First-principles data

Q: What does HISS+SOC give for K2LiNbO4 (No. 82)?
A: The calculated E_g^dir is 6.925 eV.

Task: estimate the GGA-PBEsol result for HfTiGe2C4 (No. 156).
Answer: calculated E_g^dir 1.212 eV

Q: What does HSE give for scheelite-type LuAsO4 (in the unit cell of LuVO4)?
A: The calculated E_g^dir is 5.787 eV.

Task: estimate the r²SCAN result for KLi2BN2 (No. 139).
Answer: calculated E_g^dir 4.406 eV

Task: estimate the PBEsol+U result for SnO2 (Pnma) (on the lattice of TiO2).
Answer: calculated E_g^dir 2.237 eV
When unstrained SnO2 (P42/mnm) is measured, the band gap is 3.6 eV (bulk).

Task: estimate the GW (G0W0 from PBEsol) result for AlBN2 (No. 160).
Answer: calculated E_g^dir 5.166 eV

Task: estimate the B3LYP result for RbLuO2 (No. 194).
Answer: calculated E_g^dir 5.537 eV

Q: What does r²SCAN give for ScAgSeTe (R-3m) (at 0.5 GPa)?
A: The calculated E_g^dir is 1.488 eV.